Simulation summary

Calculations on SiGe in R-3m with DFT (PBEsol) yield a length of lattice vector a of 3.922 Å, a cell length c of 38.44 Å, a mass density of 3.918 g/cm³ and an average nearest-neighbor distance of 2.392 Å.
With r2SCAN+D3(BJ), we obtain for NbW₃S₄Te₄ in Pm (+2.4% biaxial strain in the (010) plane) a length of lattice vector a of 6.278 Å, a lattice parameter b of 3.252 Å, a cell length c of 13.68 Å, a mass density of 7.626 g/cm³, an average nearest-neighbor distance of 2.541 Å and a smallest first-neighbour distance of niobium of 2.428 Å.
Calculations on Cs2HgS2 in Pbam (-1.2% biaxial strain in the (010) plane) with DFT (PBEsol) yield a length of lattice vector a of 7.823 Å, a lattice parameter b of 10.22 Å, a cell length c of 4.469 Å, a mass density of 4.932 g/cm³, an average nearest-neighbor distance of 2.801 Å and a smallest first-neighbour distance of cesium of 3.540 Å.
Calculations on alpha-quartz SiO₂ with DFT (PBEsol) yield a length of lattice vector a of 4.950 Å, a cell length c of 5.442 Å, a mass density of 2.592 g/cm³ and an average nearest-neighbor distance of 1.619 Å. Experimentally, it has a = 4.91, c = 5.4 Å (α-quartz) and a density of 2.65 g/cm³ (α-quartz (low quartz)).
With PBE+D3(BJ), we obtain for ordered VS₁.₅Se₀.₅ in P6̄m2 (+3% biaxial strain in the (0001) plane) a length of lattice vector a of 3.276 Å, a cell length c of 23.10 Å, a mass density of 4.286 g/cm³, an average nearest-neighbor distance of 2.405 Å, a smallest first-neighbour distance of sulfur of 2.380 Å and a maximum first-shell S–neighbour separation r_max of 2.383 Å.
Calculations on ScK₃Cl₆ in Fm3̄m with DFT (r2SCAN) yield a length of lattice vector a of 10.78 Å, a mass density of 1.989 g/cm³ and an average nearest-neighbor distance of 2.789 Å.
With DFT (r2SCAN), we obtain for Zn₄CdSSe₄ in Imm2 a length of lattice vector a of 4.029 Å, a lattice parameter b of 20.12 Å, a cell length c of 5.723 Å, a mass density of 5.168 g/cm³, an average nearest-neighbor distance of 2.425 Å and a smallest first-neighbour distance of zinc of 2.332 Å.
With DFT (PBEsol), we obtain for GeSiCSn in P3m1 (at 8 GPa) a length of lattice vector a of 3.573 Å, a cell length c of 18.36 Å, a mass density of 5.681 g/cm³, an average nearest-neighbor distance of 2.088 Å, a smallest first-neighbour distance of silicon of 1.846 Å and a maximum first-shell Si–neighbour separation r_max of 1.868 Å.
With DFT (PBEsol), we obtain for AlTi₆SiC₄ in P6̄m2 a length of lattice vector a of 3.049 Å, a cell length c of 18.02 Å, a mass density of 4.468 g/cm³, an average nearest-neighbor distance of 2.202 Å, a smallest first-neighbour distance of aluminum of 2.869 Å and a maximum first-shell Al–neighbour separation r_max of 3.049 Å. Experimentally, Ti3Si0.5Al0.5C2 (alloy, P63/mmc) has a density of 4.35 g/cm³ (polycrystal, 298 K).
Calculations on Sr3Sn2Te7 in I4/mmm (at 2 GPa) with DFT (PBEsol) yield a length of lattice vector a of 5.457 Å, a cell length c of 26.63 Å, a mass density of 5.836 g/cm³, an average nearest-neighbor distance of 2.933 Å and an average distance from the Sr site to its first coordination shell of 3.531 Å.
With DFT (PBE), we obtain for Ir₃Fe in Pm3̄m (remark: not the ground state) a length of lattice vector a of 3.825 Å, a mass density of 18.77 g/cm³ and an average nearest-neighbor distance of 2.705 Å. In the lab, it shows a = 3.792 Å (chengdeite) and a density of 19.3 g/cm³ (chengdeite, X-ray density).
With DFT (r2SCAN), we obtain for Hf₃CN₂ in P2₁/m (-2% biaxial strain in the (001) plane) a length of lattice vector a of 5.471 Å, a lattice parameter b of 3.157 Å, a cell length c of 7.990 Å, a mass density of 13.85 g/cm³, an average nearest-neighbor distance of 2.236 Å and a smallest first-neighbour distance of carbon of 2.226 Å.
With DFT (PBE), we obtain for ScLaO₃ in C2/m (at 3 GPa) a length of lattice vector a of 13.13 Å, a lattice parameter b of 3.768 Å, a cell length c of 6.295 Å, a mass density of 5.498 g/cm³, an average nearest-neighbor distance of 2.163 Å and a smallest first-neighbour distance of oxygen of 1.970 Å. When ScLaO3 (perovskite, Pnma) at ambient pressure is measured, the density is 5.786 g/cm³ (from unit-cell volume).
Calculations on a two-dimensional (2D) nanosheet of TiHfS₂Se₂ (+0.8% uniaxial strain along a shortest lattice vector) with DFT (PBE) yield a length of lattice vector a of 3.630 Å, a lattice parameter b of 6.219 Å, an average nearest-neighbor distance of 2.511 Å, a thickness d from the bottommost to the topmost atom of 3.017 Å, a smallest first-neighbour distance of selenium of 2.570 Å and a maximum first-shell Se–neighbour separation r_max of 2.689 Å.
Calculations on WSeTe in P3m1 (-3.6% biaxial strain in the (0001) plane) with rev-vdW-DF2 yield a length of lattice vector a of 3.295 Å, a cell length c of 27.86 Å, a mass density of 9.900 g/cm³, an average nearest-neighbor distance of 2.605 Å, a smallest first-neighbour distance of tungsten of 2.530 Å and a maximum first-shell W–neighbour separation r_max of 2.710 Å.
With DFT (PBEsol), we obtain for Al3NPAs in P3m1 (-1.6% biaxial strain in the (0001) plane) a length of lattice vector a of 3.599 Å, a cell length c of 9.197 Å, a mass density of 3.233 g/cm³, an average nearest-neighbor distance of 2.137 Å, a smallest first-neighbour distance of phosphorus of 2.279 Å and a maximum first-shell P–neighbour separation r_max of 2.352 Å.
With DFT (PBEsol), we obtain for Pb₂SbVO₆ in Pmm2 (+1% uniaxial strain along [010]) a length of lattice vector a of 4.039 Å, a lattice parameter b of 8.061 Å, a cell length c of 4.074 Å, a mass density of 8.552 g/cm³, an average nearest-neighbor distance of 2.041 Å and a smallest first-neighbour distance of oxygen of 1.767 Å.
Calculations on FeCoNaF₆ in P4₂nm with PBE+U yield a length of lattice vector a of 4.883 Å and a cell length c of 9.609 Å.
Calculations on WHfO₅ in I4mm (at 3 GPa) with DFT (PBE) yield a length of lattice vector a of 5.306 Å, a cell length c of 9.511 Å, a mass density of 5.486 g/cm³, an average nearest-neighbor distance of 1.867 Å, a smallest first-neighbour distance of hafnium of 1.972 Å and a maximum first-shell Hf–neighbour separation r_max of 2.008 Å.
Calculations on PtNi3GeSi3 in Pm (+2% uniaxial strain along [100]) with DFT (PBEsol) yield a length of lattice vector a of 5.337 Å, a lattice parameter b of 3.408 Å, a cell length c of 5.714 Å, a mass density of 8.435 g/cm³, an average nearest-neighbor distance of 2.322 Å and a smallest first-neighbour distance of nickel of 2.242 Å.
Calculations on Ru2Si in Pnma (+2% biaxial strain in the (100) plane) with DFT (r2SCAN) yield a length of lattice vector a of 5.169 Å, a lattice parameter b of 4.087 Å, a cell length c of 7.536 Å, a mass density of 9.604 g/cm³, an average nearest-neighbor distance of 2.464 Å and a smallest first-neighbour distance of ruthenium of 2.461 Å. Experiment gives unstrained Ru2Si (orthorhombic, Pnma) a density of 9.75 g/cm³.
With DFT (PBEsol), we obtain for ordered Ta₀.₆Nb₀.₄C in R3̄m a length of lattice vector a of 3.141 Å, a cell length c of 38.54 Å, a mass density of 11.93 g/cm³, an average nearest-neighbor distance of 2.219 Å, a smallest first-neighbour distance of niobium of 2.221 Å and a maximum first-shell Nb–neighbour separation r_max of 2.232 Å.
Calculations on Ni₃PtFe₈ in P3̄m1 (+1.5% uniaxial strain along [0001]) with DFT (PBEsol) yield a length of lattice vector a of 2.534 Å, a cell length c of 25.20 Å, a mass density of 9.691 g/cm³, an average nearest-neighbor distance of 2.506 Å, a smallest first-neighbour distance of iron of 2.497 Å and a maximum first-shell Fe–neighbour separation r_max of 2.703 Å.
Calculations on ordered W₀.₅Mo₀.₅Te₂ in P6̄m2 with r2SCAN+rVV10 yield a length of lattice vector a of 3.546 Å, a cell length c of 14.22 Å, a mass density of 8.472 g/cm³ and an average nearest-neighbor distance of 2.725 Å.
With DFT (PBE), we obtain for InLaSrO₄ in I4mm a length of lattice vector a of 4.161 Å, a cell length c of 12.68 Å, a mass density of 6.132 g/cm³ and an average nearest-neighbor distance of 2.189 Å.
Calculations on Ti₂Sc₂O₇ in C2/m (+0.75% biaxial strain in the (010) plane) with DFT (r2SCAN) yield a length of lattice vector a of 6.422 Å, a lattice parameter b of 8.841 Å, a cell length c of 5.221 Å, a mass density of 3.390 g/cm³, an average nearest-neighbor distance of 1.879 Å and a smallest first-neighbour distance of scandium of 2.058 Å.
With DFT (r2SCAN), we obtain for Sn₂GeSiO₈ in Pmmm (-1% biaxial strain in the (100) plane) a length of lattice vector a of 3.023 Å, a lattice parameter b of 6.386 Å, a cell length c of 6.409 Å, a mass density of 6.257 g/cm³, an average nearest-neighbor distance of 1.899 Å and a smallest first-neighbour distance of silicon of 1.881 Å.
Calculations on NiPtSi₂ in Pmc2₁ (+1.6% biaxial strain in the (010) plane) with DFT (PBE) yield a length of lattice vector a of 3.556 Å, a lattice parameter b of 11.53 Å, a cell length c of 5.488 Å, a mass density of 9.154 g/cm³, an average nearest-neighbor distance of 2.362 Å and a smallest first-neighbour distance of nickel of 2.336 Å.
With DFT (PBEsol), we obtain for L11 CuNi in R3̄m (+1% biaxial strain in the (0001) plane) a length of lattice vector a of 2.498 Å, a cell length c of 12.12 Å, a mass density of 9.296 g/cm³, an average nearest-neighbor distance of 2.482 Å, a smallest first-neighbour distance of copper of 2.482 Å and a maximum first-shell Cu–neighbour separation r_max of 2.498 Å.
With DFT (PBEsol), we obtain for Hf₂BiKO₆ in Amm2 (at 8 GPa) a length of lattice vector a of 8.119 Å, a lattice parameter b of 5.670 Å, a cell length c of 5.764 Å, a mass density of 8.775 g/cm³, an average nearest-neighbor distance of 2.105 Å and a mean bond length between the Bi site and its 12 nearest neighbours of 2.783 Å.
Calculations on Co₂Fe₂Mn in Fmmm (-1% biaxial strain in the (001) plane) with DFT (PBE) yield a length of lattice vector a of 2.764 Å, a lattice parameter b of 3.962 Å, a cell length c of 20.21 Å, a mass density of 8.537 g/cm³, an average nearest-neighbor distance of 2.415 Å and a smallest first-neighbour distance of manganese of 2.415 Å.
Calculations on FeTiLa₂O₆ in R3̄ (-1% biaxial strain in the (0001) plane) with DFT (PBEsol) yield a length of lattice vector a of 5.543 Å, a cell length c of 13.39 Å, a mass density of 6.675 g/cm³, an average nearest-neighbor distance of 2.044 Å, a smallest first-neighbour distance of titanium of 1.951 Å and a maximum first-shell Ti–neighbour separation r_max of 1.951 Å.